PET-OMAD-S (machine-learned potential) gives Sc2Te3 (space group C2/c) a frequency of the lowest Γ-point optical mode (negative values denote imaginary frequencies) of 41.34 cm^-1.